Crystal, Symmetry, System, Method, Remark, Relative energy taking the Cm atomic ordering with 54% unlike-species pairs as zero [meV/atom]
GaAlB2N4, P1, P1 order with 58% unlike pairs, MS2, doubtful: it includes the strain energy of another functional's geometry, -80.66